First-principles data

| compound | space group | theory | average energy of a set of vacancies [eV] |
|---|---|---|---|
| NbSiSb | P4/nmm | r²SCAN | 2.26 |